Computed values

We ran PBEsol on corundum (aluminium oxide) and found that its energy relative to the C2/m structure is -38.69 meV/atom. We ran MACE-MPA-0 (machine-learned potential) on CaIrO3-type gallia and found that its energy relative to the C2/m structure is 266.2 meV/atom. When TaTe2 (tantalum(IV) telluride) (space group P6_3/mmc) is calculated with LDA (remark: doubtful: it includes the strain energy of another functional's geometry), the energy relative to the C2/m structure is 49.62 meV/atom. When bridgmanite (magnesium metasilicate) (space group Pnma) is calculated with rigid-ion Morse (force field), the energy relative to the C2/m structure is -96.79 meV/atom. When TiO2 (titanium(IV) oxide) (space group Pnma) is calculated with SevenNet-0 (machine-learned potential), the energy relative to the C2/m structure is 19.85 meV/atom. We ran rigid-ion Morse (force field) on ZrO2 (zirconium oxide) (space group Pnma) and found that its energy relative to the C2/m structure is 332.0 meV/atom. We ran PBE on ordered Mg0.5Zn0.5O (space group R-3m) and found that its energy relative to the C2/m structure is 2.68 meV/atom. When Bi (space group P63/mmc) is calculated with PBE (remark: doubtful: it includes the strain energy of another functional's geometry), the energy relative to the C2/m structure is 82.77 meV/atom.